According to PBEsol ΔSCF on r²SCAN+rVV10 geometries, a surface Ga atom (bonded to 4 O, and to Cl of the adsorbate; 1.0 Å below the adsorbate-free surface's top heavy atom) beside the adsorbed product of the step O-H* + TiCl4 → O-TiCl3* + HCl on a-InGaZnO4 with OH coverage of 6.9 nm⁻² (surface coverage 0.86 nm⁻²) (remark: its lab check passed, but had no case like this; one small patch, and a learned potential made the glass; the surface is metastable, as it has a lower form; the product may have lower forms) has a Ga 2p3/2 binding energy shift relative to the substrate peak of 0.56 eV.

According to r²SCAN ΔSCF on r²SCAN+rVV10 geometries, a surface Ga atom (bonded to 3 N, and to S of the adsorbate; 0.1 Å above the adsorbate-free surface's top heavy atom) beside reacted H2S (split into SH (on Ga) and H (on N)) on bare GaN(10-10) (coverage 1.01 per nm²) (remark: its lab check passed, but had no case like this; other products may be lower) has a Ga 2p3/2 binding energy shift relative to the substrate peak of 0.41 eV, an initial-state component of the Ga 2p3/2 binding energy shift with respect to the substrate line of 0.25 eV and a screening component of the substrate-referenced gallium 2p3/2 binding-energy shift of 0.16 eV.

According to r²SCAN ΔSCF on r²SCAN+rVV10 geometries, a surface Ga atom (bonded to 4 As; 1.6 Å below the surface's top heavy atom; one of 8 alike) of GaAs(100)-(2×2), ending in As dimers with one H each (remark: its lab check passed, but had no case like this) has a Ga 2p3/2 binding energy shift relative to the substrate peak of 0.07 eV, an initial-state component of the Ga 2p3/2 binding energy shift with respect to the substrate line of -0.06 eV and a screening component of the substrate-referenced gallium 2p3/2 binding-energy shift of 0.13 eV.

According to r²SCAN ΔSCF on r²SCAN+rVV10 geometries, a Ga atom (bonded to 3 C, and to Ni and 2 Al of the surface) of intact adsorbed GaEt3 on bare, unpassivated (110) NiAl (surface coverage 1.08 nm⁻²) (remark: not checked against measurements; at best metastable, as a reacted form is lower) has a core-level Ga 2p3/2 binding-energy shift (relative to Ga bonded to 3 C in gaseous GaEt3, after adding the adsorbate-free surface's work function) of -1.97 eV, an initial-state part of the Ga 2p3/2 shift (relative to Ga bonded to 3 C in gaseous GaEt3, after adding the adsorbate-free surface's work function) of 0.71 eV and a final-state (screening) part of the Ga 2p3/2 shift (relative to Ga bonded to 3 C in gaseous GaEt3, after adding the adsorbate-free surface's work function) of -2.68 eV.